Calculated properties

When the transition state of the gas-phase oxidative addition Rh(hfac)(CO)2 + CH3OH → RhH(CH3O)(hfac)(CO)2 (singlet path; hfac: hexafluoroacetylacetonate) is calculated with ωB97X-D3(BJ), the O-H distance (breaking bond) is 1.48 Å, the O-H Mayer bond order (breaking bond) is 0.29, the Rh-O distance (forming bond) is 2.03 Å, the Rh-O Mayer bond order (forming bond) is 0.54, the Rh-H distance (forming bond) is 1.57 Å and the Rh-H Mayer bond order (forming bond) is 0.67.

We ran DFT-HSE06 on an O vacancy near the interface of amorphous SiO2 on amorphous InGaZnO4 (model 2) (5.7 Å into the amorphous SiO2 from interface 2) (remark: one site in one model; one charge is only metastable; includes a wider rearrangement of the stack; this method missed its lab check) and found that its transition level above valence band of amorphous InGaZnO4 (+2/+1) is 4.43 eV and its transition level above valence band of amorphous InGaZnO4 (+2/0) is 3.39 eV.

When the [Hf(C4H4O5)(H2O)5]2+ cation in aqueous media (dodecahedral, singlet, ligand bound by 1 alcohol O and 2 carboxyl O, protonated at carboxyl O; ligand, in any protonation state: L-malate) is calculated with ωB97M-V/SMD//B3LYP-D4 with no outer waters, the HOMO energy is -10.038 eV, the LUMO energy (may be a diffuse state) is 0.374 eV, the continuum solvation energy is -1008.6 kJ/mol and the dipole moment (about the center of mass) is 24.27 D.

We ran DFT-r2SCAN on Be substituting for Ta in amorphous Ni50Ta50 (site-averaged) (remark: not checked against measurements; a learned potential made the glass; only 2 sites gave a value; sites were chosen for an easy hop of the host's atom) and found that its barrier to hop into a neighbouring Ta vacancy is 0.46 eV.

When an As vacancy near the HfO2/Ga-terminated GaAs(001) interface (1.8 Å into the GaAs from interface 1, the upper cation-terminated (001) face of GaAs against HfO2, site bonded to 4 Ga) is calculated with TASK (remark: one site in one model; a metastable level in HSE06; the same calculation in HSE06 missed its lab check), the transition level above valence band of GaAs (+3/+2) is 0.07 eV.

When the reaction TiCpCl3* → Ti(cyclo[CCHCHCHCH])Cl3* + H* on Al-terminated Al3Ti(110) precovered with 2.9 CH3CH(CH2)CH3 per nm² (in-plane cell area 1.4 nm²) is calculated with harmonic transition-state theory on RPBE//rev-vdW-DF2 (remark: the layer rearranges into a higher form than its reference, and a lower one may exist; the search may have missed a lower arrangement of the layer; any barrier to entering the layer is left out; may be too fast, as any rise to the separated fragments isn't counted), the log10 of the reaction probability per collision from the gas (300 °C, if the layer doesn't block it) is -29.9.

When initially bare InP(110), after adsorbing 2.7 I per nm² (1.47 nm² cell) is calculated with r2SCAN+rVV10 (remark: a rebuilt layer, which a real surface needn't reach), the mean Bader charge before the modification (surface In bonded to 1 I of the added atoms) is 0.90 e, the mean Bader charge after the modification (surface In bonded to 1 I of the added atoms) is 0.96 e, the mean length of the intact back bonds to P before the modification (surface In bonded to 1 I of the added atoms) is 2.538 Å and the mean length of the intact back bonds to P after the modification (surface In bonded to 1 I of the added atoms) is 2.531 Å.

When H interstitial in 4:1:1 (In:Ga:Sn) amorphous In-Ga-Sn oxide is calculated with DFT-r2SCAN (remark: a learned potential made the glass; not checked against measurements; the RPA puts such levels lower in energy), the standard deviation over sites of the transition level (+1/-1, counting only the hydride at -1) is 0.25 eV.

When the reaction Al* + 3 F* + 3 Hdmae(g) → Al(dmae)3(g) + 3 HF(g) (dmae = 2-dimethylaminoethoxide) at the added Al atom (originally bonded to 5 F) on α-AlF3(01-12) with one added AlF3 unit (1.92 nm² cell) is calculated with r2SCAN+rVV10 (remark: this method missed its lab check on which materials etch), the overall reaction energy per atom removed is 3.28 eV.

When interstitial H in MgZn3Se4 [P-43m] (an ordered alloy) is calculated with DD-RSH-CAM (remark: a lower state may be missing; this method missed its lab check), the highest stable charge is 1 e and the lowest stable charge is -1 e.

We ran DFT-PBEsol on the band of the bend of OH bonded to two Al (the 2nd highest in wavenumber of 7 such; 2 modes per cell) at the reacting site before the step O-H* + (O)2MoF4* → (O)3MoF3* + HF (earlier: MoF6 binds at O-H and loses F as HF, then the grafted group loses F as HF to another O-H) on hydroxylated (0001) surface of α-Al2O3 at a bridging OH coverage of 15.3 nm⁻² (in-plane cell area of 1.4 nm²) (remark: such values missed their lab check in r2SCAN+rVV10) and found that its harmonic wavenumber (intensity-weighted mean) is 956 cm-1.

When a complex of Al replacing Si and N replacing O (Al_{Si}–N_{O}) in hafnon (HfSiO4) (charge +1, spin 1/2, about C1 symmetry, nucleus: Al with 3 O at 1.69 to 1.71 Å and 1 N at 1.94 Å, part of the defect, 1.94 Å from the atom with the most spin) is calculated with DFT-HSE06 (remark: this charge is never the stable one), the quadrupole coupling eQVzz/h of ²⁷Al is 13.5 MHz, the field-gradient asymmetry η is 0.76, the net spin on the atom (in its Voronoi cell) is 0.001 electrons, the net s spin on the atom (in its PAW sphere) is -0.002 electrons, the net p spin on the atom (in its PAW sphere) is -0.004 electrons and the net d spin on the atom (in its PAW sphere) is 0.001 electrons.

We ran HSE06//r2SCAN+rVV10 on the removal of one surface atom as GeF4(g) on rutile GeO2(110) fluorinated to 5.6 terminal and 5.6 bridging F/nm² and then modified by replacing 0.9 O/nm² at 2 F per O removed (surface area of 1.07 nm² per cell) (remark: not checked against measurements; a rebuilt layer, which a real surface needn't reach; an upper bound; sensitive to the slab's thickness) and found that its removal energy (at the easiest site found, with any ligands taken from the surface) is 2.66 eV.

We ran BEEF-vdW on rescaled rev-vdW-DF2 geometries on an interstitial chlorine impurity just beneath the (110) face of tantalum (Cl coverage of 1.6 atoms/nm², most favorable site at most 2.15 Å beneath the surface) (remark: the same calculation in rev-vdW-DF2 missed its lab check on pure metals; a host atom moved far off its site) and found that its absorption energy (Cl taken from gaseous HCl minus ½ H2, negative if exothermic) is 2.82 eV and its energy relative to Cl on the surface is 5.16 eV.

We ran ωB97M-V/SMD//B3LYP-D4 on the intermediate in the aqueous oxidation of the Si-Sb bond of Si(OH)3-SbH2 (a cluster model of antimony-doped silicon) by H2O2 (3 further explicit waters, etchant at 1 mol/L, multistep oxidation; at this point: adduct) and found that its Si-Sb Wiberg bond order (bond to the leaving group) is 0.82, its intrinsic atomic orbital charge on the central Si is 1.53 e and its intrinsic atomic orbital charge on the leaving Sb is 0.06 e.

When Ge on N's site in ZrN [Fm-3m] (rich limits set by the pure elements or spontaneous vacancies, ignoring other compounds) is calculated with DFT-r2SCAN (remark: not checked against measurements), the solution energy (Zr-rich, Ge from bulk Ge) is 2.55 eV and the solution energy (N-rich, Ge from bulk Ge) is 4.77 eV.

We ran DFT-HSE06 on an N vacancy plus F close to the interface between Si3N4 and a polar face of GaN (at a depth of 1.4 Å in GaN, measured from interface 1 between its Ga face (0001) and Si3N4) (remark: one site in one model; not checked against measurements) and found that its binding energy (positive if bound) relative to a free F atom (charge +2 before and after) is 6.18 eV, its binding energy (positive if bound) relative to a free F atom (charge +1 before and after) is 3.60 eV, its binding energy (positive if bound) relative to a free F atom (charge 0 before and after) is 4.31 eV, its binding energy (positive if bound) relative to a free F atom (Fermi level at the VBM of GaN) is 5.65 eV and its binding energy (positive if bound) relative to a free F atom (Fermi level at mid-gap of GaN) is 4.93 eV.

We ran HSE06 on r2SCAN geometries on an O atom (bonded to 1 In and 2 Ga; 2.73 Å from the defect) at an O vacancy holding one H (charge +1; as H on metal; the missing O was bonded to 1 In and 2 Ga; nearest metals Ga at 1.9 Å, Ga at 2.5 Å, In at 2.6 Å, In at 2.9 Å and Ga at 3.6 Å) in amorphous In-Ga oxide (In:Ga = 2:1) (remark: such values missed their lab check; a learned potential made the glass) and found that its quadrupole coupling C_Q of ¹⁷O is 5.70 MHz.

When an O atom (bonded to 4 Zn; 3.98 Å from the defect) at interstitial H (charge -1; as H on metal; nearest metals Zn at 1.6 Å, In at 2.2 Å, Zn at 2.4 Å, Zn at 3.1 Å and In at 3.3 Å) in amorphous In-Zn-O with In:Zn = 1:2 is calculated with HSE06 on r2SCAN geometries (remark: such values missed their lab check; a learned potential made the glass; usually not the lowest form at this charge; the sign means little, as η is near 1), the quadrupole coupling C_Q of ¹⁷O is 1.93 MHz.

In the lab, W (Im-3m) shows a mean surface energy of 2.9 J/m². When the W (501) surface [Im-3m] (stepped surface with (100) terraces, unreconstructed) is calculated with RPBE on rescaled PBEsol geometries (remark: not checked against measurements), the surface energy is 3.70 J/m².

We ran rev-vdW-DF2 on the saddle-point configuration for an inward F hop at the (Co,Si)-terminated CoSi2(110) surface (most weakly bound F adatom at a coverage of 9.9 atoms/nm² (8 per cell), the rest remaining adsorbed, between its most stable surface site and its most stable subsurface site within 2.15 Å of the surface) (remark: the layer reconstructs the surface, and other reconstructions may be lower; the saddle leads to a state with another adatom moved) and found that its largest displacement of a host atom (in the cell, from all its F atoms together) is 1.59 Å and its strain energy of the host lattice (in the cell, from all its F atoms together) is 5.34 eV.

When an interstitial Li atom (Li_{i}) in GaAlSb2 (gallium aluminum antimonide) [P-4m2] (chemically ordered alloy, elemental reservoirs (Δμ_i = 0 for all species)) is calculated with DFT-HSE06 (remark: a lower state may be missing; not checked against measurements), the formation energy with Fermi level in mid gap is -0.37 eV, the most stable charge with Fermi level in mid gap is 1 e and the formation energy with Fermi level at valence band top (charge +1) is -0.92 eV.

When a (100)-oriented anatase TiO2/SiO2 superlattice (2 and 1 cation planes in turn, stress-free, space group P1, the ideal anatase cell's axes, single domain at 0 K and fixed strain) is calculated with DFT (LDA) (remark: the same calculation in r2SCAN+rVV10 missed its lab check), the permittivity between fields of ±1 MV/cm (normal to the layers) is 26.0, the polarization induced by 1 MV/cm (normal to the layers) is 2.22 μC/cm² and the energy density stored at 1 MV/cm (normal to the layers) is 1.10 J/cm³.

When the reaction Mo((CH3)3CN)2(N(CH3)2)2* → Mo((CH3)3CN)2(CH3NCH2)(N(CH3)2)* + H* on Si-terminated Mo5Si3(110) is calculated with rev-vdW-DF2 (remark: this method puts whole depositions too far uphill), the reaction energy (each species adsorbed separately) is -0.07 eV.

We ran DFT-HSE06 on interstitial O near the interface of SiO2 on the polar faces of 4H-SiC (5.0 Å into the amorphous SiO2 from interface 2, the C face, (000-1), of 4H-SiC against SiO2, bonded to 2 Si at charge 0, bonded to 2 Si at charge -2) (remark: one site in one model; includes a wider rearrangement of the stack; the defect moves or rebonds away from this site; not converged with the cell's size; its depth differs with its charge; this method missed its lab check) and found that its effective correlation energy U (charge -1) is 0.20 eV.

When 2H-WS2 (P63/mmc) with F on 1% of the S sites (3.7×10²⁰ cm⁻³) (bulk layered crystal, periodic array of neutral dopants, at the undoped r2SCAN+rVV10 lattice, site symmetry m, no spin-orbit coupling) is calculated with r2SCAN on r2SCAN+rVV10 geometries (remark: not checked against measurements; another form is close in energy, and other methods may prefer it), the shift of the valence band edge on doping (aligned at the host's cores) is -0.005 eV, the spectral weight kept by the valence band edge is 99 %, the share of the valence band edge on F is 0.1 % and the spin splitting of the valence band edge (minority minus majority) is 0.008 eV.

When a surface Si atom (bonded to 4 O, and to N of the adsorbate; 1.2 Å below the adsorbate-free surface's top heavy atom) beside intact adsorbed Hf(NEtMe)4 on F/a-SiO2 at 4.1 F atoms nm⁻² (surface coverage 0.69 nm⁻²) is calculated with PBEsol ΔSCF on r2SCAN+rVV10 geometries (remark: its lab check passed, but had no case like this; one small patch, and a learned potential made the glass; the surface is metastable, as it has a lower form), the core-level Si 2p3/2 binding energy (from the vacuum level of the adsorbate-free surface, calibrated to one measured line) is 108.77 eV and the core-level Si 2p3/2 binding-energy shift (relative to the substrate's own line) is -0.48 eV.

We ran rev-vdW-DF2 on atomic H on Ir(211) pre-covered by 1,1,1,5,5,5-hexafluoropentane-2,4-dionate at 2.2 per nm² (1.82 nm² cell, hfac: hexafluoroacetylacetonate) (remark: this method missed its lab check on clean surfaces) and found that its formation energy (against H2(g)) is -0.58 eV.

We ran DFT-r2SCAN on antipolar orthorhombic (Pbca) ZrO2 with Ga on 12.5% of the cation sites and compensating vacancies on 3.12% of the O sites (clamped to the polar phase's (001) plane at +2% biaxial strain, in its own lowest orientation, one quasi-random Zr28Ga4O62 cell) (remark: not checked against measurements) and found that its energy relative to the monoclinic film is 90.4 meV per formula unit.

When Cu migration by the vacancy mechanism in IrSi [Pnma] (on Si's site, paired with a vacancy of Si, axes b < a < c) is calculated with DFT-r2SCAN, the Bader charge of Cu (at the transition state) is 0.13 e, the magnetic moment of Cu (at the transition state) is 0 μB, the relaxation volume (at the transition state) is -1.2 Å³, the shortest Cu-Si distance (at the transition state) is 2.26 Å and the shortest Cu-Ir distance (at the transition state) is 2.48 Å.

We ran one-shot HSE06 on r2SCAN+rVV10 orbitals and geometries on a slab model of the tetragonal HfO2 (101) surface (P42/nmc, free-standing, 6 cation layers) (indexed on a 3.6 × 3.6 × 5.2 Å cell, with 2 H2O taken up on each face, doped with 1 Ti for Hf per 45 Å² cell, dopants in the outermost cation layer at the face with the lower vacuum level before doping) (remark: not checked against measurements; includes the doped film's leaving its phase) and found that its solution energy (taking up rutile TiO2 and giving off monoclinic HfO2) is -0.490 eV per Ti.

When a complex of Ca replacing Ga and a vacant Ga site (Ca_{Ga}–Va_{Ga}) in β-Ga2O3 (Ga sites: CN = 4 to O, d_avg = 1.84 Å, and CN = 6 to O, d_avg = 2.00 Å, M = 2 μB (q = 0), 1 μB (q = -1)) is calculated with DFT-HSE06 (remark: the same atoms are lower as another defect; such energies were too low in their lab check), the vertical emission energy if radiative (electron capture at charge 0) is 1.20 eV and the vertical photoionization energy (electron release from charge -1) is 3.64 eV.